Computed values

According to G0W0 from r2SCAN + r2SCAN relaxation energies, interstitial Ar in ferroelectric LiNbO3 (space group R3c) (remark: the carriers may be the host's own; a lower state may be missing; a charge may not be stable; the host's gap is unsure; the carriers probably lie mostly on the host's atoms; the guest may have taken a host atom's site; not converged with the cell's size; not checked against measurements) has a transition level above valence band (+3/+2) of 1.41 eV.
According to DD-r2SCAN, a S dopant on an O site in rutile SnO₂ (space group P4₂/mnm) (total magnetic moment 1 μB for q = +5 and 0 μB for q = +4) (remark: one charge is never the lowest (negative U); the same atoms are lower as another defect; it has rearranged away from the named sites; an unsure charge correction; such values missed their lab check) has a relaxation energy (charge +5, from the geometry of charge +4) of 1.45 eV, a Huang Rhys factor (charge +5, from the geometry of charge +4) of 71, an effective phonon energy (charge +5, along the +5/+4 configuration coordinate) of 17 meV, a relaxation energy (charge +4, from the geometry of charge +5) of 1.76 eV, a Huang Rhys factor (charge +4, from the geometry of charge +5) of 79 and an effective phonon energy (charge +4, along the +5/+4 configuration coordinate) of 20 meV.
At the rev-vdW-DF2 level, the decomposition of adsorbed MoF₅ to adsorbed MoF₄ and adsorbed F on silicon-terminated tetragonal MoSi₂(112) with 14.5 preadsorbed fluorine atoms per square nanometer (surface cell area 1.24 nm²) (remark: this method missed its lab check on clean surfaces' barriers; the layer has a lower arrangement that the search missed; the surface itself rearranges; counts from the reactant's rearranged layer; the top may be too high, as its layer is in a higher form than the reactant's; may include a further rebuilding of the surface; it binds differently on the clean surface) shows an energy of the transition state less that on the clean surface, both relative to the gas of 3.47 eV.
At the r2SCAN level, an Y dopant on an Al site neighboring an O monovacancy in α-Al₂O₃ (space group R3̄c) (net spin moment: 0 μB for charge +2, 1 μB for charge +1, metastable defect configuration for charge +1) (remark: such barriers missed their lab check, and real ones can be far lower) shows a classical capture barrier from the configuration-coordinate curves (electron capture at charge +2) of 1.63 eV, a Marcus capture barrier (electron capture at charge +2) of 1.38 eV, a classical capture barrier from the configuration-coordinate curves (hole capture at charge +1) of 0.45 eV and a Marcus capture barrier (hole capture at charge +1) of 0.40 eV.
At the r2SCAN level, S at an interstitial site in Ta (space group Im3̄m) (lowest-energy site, S coordinated by 6 Ta, relative to gas-phase S₂) (remark: not checked against measurements) shows a solution energy (without zero-point energy) of -1.04 eV and a solution energy (with zero-point energy) of -0.98 eV.
At the HSE06 on r2SCAN geometries level, an O atom (bonded to 3 In and 1 Ga; 3.13 Å from the defect) at interstitial H (charge -1; as H on metal; nearest metals In at 1.8 Å, Ga at 2.0 Å, Zn at 2.0 Å, Ga at 2.8 Å and Ga at 3.1 Å) in amorphous mixed oxide of indium, gallium and zinc in the atomic proportions 3:2:1 (remark: such values missed their lab check; a learned potential made the glass; usually not the lowest form at this charge) shows a quadrupole coupling C_Q of ¹⁷O of -1.68 MHz.
According to HISS, an indium dangling bond with two P neighbours and one O neighbour plus an added Cl atom, near a HfO₂/InP(001) (In-terminated) interface (depth 1.0 Å in InP from interface 2, between its lower cation-terminated (001) face and HfO₂) (remark: one site in one model; the site was built around H, so may be tight; a lower structure may be missing; the passivant also bonds to other atoms; not checked against measurements) has a binding energy (positive if bound) relative to a free Cl atom (Fermi level at the VBM of InP) of 2.75 eV, a binding energy (positive if bound) relative to a free Cl atom (Fermi level at mid-gap of InP) of 2.31 eV and a binding energy (positive if bound) relative to a free Cl atom (Fermi level at the CBM of InP) of 3.16 eV.
At the optB86b-vdW level, a heterobilayer with HfSe₂ on top of polar CuBiP₂Se₆ ((√3×√3)R30° on (1×1), polar layer strained to fit, with HfSe₂ on its Cu-bearing face and its dipole pointing toward that face) (remark: not checked against measurements) shows a valence band maximum relative to the vacuum above of -5.599 eV and a conduction band minimum relative to the vacuum above of -5.143 eV.